Computed values

compound & space group & system & method & remark & result \\
\hline
YSc2InN4 & I4/mmm & - & PBEsol & - & cell volume per atom 12.4 A^3/atom \\
ScTiO3 & R-3c & - & PBE & - & density of states within about 0.2 eV of the Fermi energy 0.439 states/eV per atom; spin polarization near EF 87.85 %; highest spin magnetic moment among all atomic sites 0.748 μB \\
lithium indium disulfide (LiInS2) & P3m1 & - & PBE & - & bulk elastic modulus 32 GPa \\
La2ScTiO6 & P4/mmm & under an applied pressure of 8 GPa & LAK & - & density of states within about 0.2 eV of the Fermi energy 0.336 states/eV per atom; spin polarization near EF 46.77 % \\
CaMgAsI & Pmm2 & - & SevenNet-0 (machine-learned potential) & - & formation enthalpy -0.94 eV atom⁻¹ \\
HfZrTiO6 & P3m1 & - & MACE-MPA-0 (machine-learned potential) & without LO-TO splitting & top zone-centre optical mode 632 cm⁻¹ \\
BaAl2ZrO6 & P4/mmm & - & PBEsol & doubtful: it includes the strain energy of another functional's geometry & formation enthalpy -2.93 eV atom⁻¹ \\
Ca2CuO3 & Immm & on the lattice of Sr2CuO3 & PBEsol & - & density of states within about 0.2 eV of the Fermi energy 0.127 states/eV per atom \\